We ran r2SCAN+rVV10 on the tungsten (110) surface with a half-monolayer (2×1) oxygen overlayer in threefold hollow sites, after adsorption of 3.5 chlorine atoms per square nanometer (1.13 nm² surface cell) and found that its mean Bader charge (added Cl bonded to 3 W) is -0.54 e and its mean Cl-W bond length (added Cl bonded to 3 W) is 2.576 Å.
When GaAs(110) slab, initially bare, with F surface coverage of 13.3 atoms per square nanometre (1.35 nm² surface cell) is calculated with r2SCAN+rVV10 (remark: a rebuilt layer, which a real surface needn't reach), the mean Bader charge (added F bonded to 2 Ga, with at least one of those over 0.6 Å above it) is -0.76 e and the mean F-Ga bond length (added F bonded to 2 Ga, with at least one of those over 0.6 Å above it) is 1.941 Å.
We ran r2SCAN+rVV10 on initially bare anatase TiO2(001), after adsorbing 1.6 HBr per nm² (1.28 nm² cell) (remark: a rebuilt layer, which a real surface needn't reach; the starting surface has a lower form) and found that its mean Bader charge (added H bonded to 1 O) is 0.62 e and its mean H-O bond length (added H bonded to 1 O) is 0.974 Å.
We ran r2SCAN+rVV10 on Ag(100) + 0.8 O/nm² (adsorbed on the bare surface) (1.33 nm² surface cell) and found that its mean Bader charge (added O bonded to 4 Ag) is -1.01 e and its mean O-Ag bond length (added O bonded to 4 Ag) is 2.223 Å.
We ran r2SCAN+rVV10 on F- and NH-bearing amorphous Si3N4, restructured, with 1.7 HF/nm² adsorbed (1.16 nm² surface cell) (remark: a rebuilt layer, which a real surface needn't reach; one patch of a glass that a learned potential made) and found that its mean Bader charge (added F bonded to 1 Si) is -0.87 e and its mean F-Si bond length (added F bonded to 1 Si) is 1.578 Å.
When α-quartz SiO2(10-10) with 7.6 vicinal silanols per nm², after adsorbing 3.1 HF per nm² (1.31 nm² surface cell) is calculated with r2SCAN+rVV10, the mean Bader charge (added H bonded to 1 O) is 0.62 e and the mean H-O bond length (added H bonded to 1 O) is 0.977 Å.
When Co(0001) + 1.6 H/nm² (adsorbed on the bare surface) (0.63 nm² surface cell) is calculated with r2SCAN+rVV10, the mean Bader charge (added H bonded to 3 Co, in an hcp hollow) is -0.36 e and the mean H-Co bond length (added H bonded to 3 Co, in an hcp hollow) is 1.753 Å.
We ran r2SCAN+rVV10 on initially bare ZrN(100), after adsorbing 9.5 I per nm² (0.84 nm² cell) and found that its mean Bader charge (added I bonded to 2 Zr) is -0.45 e and its mean I-Zr bond length (added I bonded to 2 Zr) is 2.911 Å.
We ran r2SCAN+rVV10 on HfN(100) slab, initially bare, with F surface coverage of 19.6 atoms per square nanometre (0.81 nm² surface cell) (remark: a rebuilt layer, which a real surface needn't reach; the slab may be too thin) and found that its mean Bader charge (added F bonded to 2 Hf, with at least one of those over 0.6 Å above it) is -0.80 e and its mean F-Hf bond length (added F bonded to 2 Hf, with at least one of those over 0.6 Å above it) is 2.100 Å.
When initially bare rutile SnO2(110), after adsorbing 7.0 HBr per nm² (1.29 nm² cell) is calculated with r2SCAN+rVV10 (remark: a rebuilt layer, which a real surface needn't reach; sensitive to the slab's thickness), the mean Bader charge (added Br held by hydrogen bonds alone) is -0.60 e.